DFT results

| formula | symmetry | case | method | result |
|---|---|---|---|---|
| YIn$_{4}$N$_{5}$ (yttrium indium nitride) | I4/m, #87 | in the unit cell of YSc$_{4}$N$_{5}$ | DFT (r2SCAN) | mean nearest-neighbour distance 2.246 Å; ⟨d⟩ from the In site to its 6 NNs 2.289 Å |
| dibismuth tritelluride | - | two-dimensional (2D) nanosheet, biaxially strained in plane by +2.25% | PBE+D4 | CBM depth below vacuum 4.64 eV |